Task: estimate the HSE06 result for Y substituting for Hf in a stack of monoclinic HfO2(010) sandwiched between Mo(110) electrodes with 5.6 extra O atoms/nm² (10.5 Å from the electrode's outer plane at interface 2, in the monoclinic HfO2, at a site bonded to 7 O, 9.4×10¹³ per cm²) (remark: one site in one model; a hybrid's energy for a metal is a doubtful reference; not checked against measurements).
Answer: formation enthalpy at the electrode's Fermi level, hcp yttrium and hcp hafnium references -0.31 eV

Q: What does r2SCAN give for the Y_Al substitutional defect in an Ru(0001)/amorphous Al2O3/Ru(0001) metal-insulator-metal stack (2.4 Å from the electrode's outer plane at interface 1, at a site bonded to 3 O + 2 Ru, 10.5×10¹³ per cm²) (remark: one site in one model; not checked against measurements)?
A: The formation energy at the electrode's Fermi level (against hcp Y and fcc Al) is -0.31 eV.

Task: estimate the r2SCAN result for F at O's lattice site in an m-HfO2(010) stack between TiN(001) electrodes, excess O 3.7 nm⁻² (7.4 Å from the electrode's outer plane at interface 1, in the monoclinic HfO2, at a site bonded to 3 Hf, 9.4×10¹³ per cm²) (remark: one site in one model; includes a wider rearrangement of the stack; not checked against measurements).
Answer: formation energy with the electron reservoir at the electrode Fermi level and F2 and O2 molecules as the atomic reservoirs -0.16 eV

Q: What does HSE06 give for the F_O substitutional defect in an Ru(0001)/amorphous HfO2/Ru(0001) metal-insulator-metal stack (4.0 Å from the electrode's outer plane at interface 1, in the amorphous HfO2, at a site bonded to 3 Hf, 10.5×10¹³ per cm²) (remark: one site in one model; the defect moves or rebonds away from this site; run without spin; not checked against measurements)?
A: The formation energy with the electron reservoir at the electrode Fermi level and F2 and O2 molecules as the atomic reservoirs is -0.57 eV.

Task: estimate the HSE06 result for F on O's site in a stack of amorphous HfO2 and amorphous SiO2 between TiN(001) electrodes with 1.7 more O per nm² (7.5 Å from the electrode's outer plane at interface 1 (with the amorphous HfO2), in the amorphous HfO2, at a site bonded to 3 Hf, 8.6×10¹³ per cm²) (remark: one site in one model; includes a wider rearrangement of the stack; not checked against measurements).
Answer: formation energy with the electron reservoir at the electrode Fermi level and F2 and O2 molecules as the atomic reservoirs 1.30 eV

Q: What does LAK give for H_i in an a-Al2O3 stack between TiN(001) electrodes with 5.2 O/nm² in excess (3.2 Å inside the electrode from interface 1, 8.6×10¹³ per cm²) (remark: one site in one model; not checked against measurements)?
A: The E_f at the electrode's EF (H2 molecule reference) is 2.40 eV.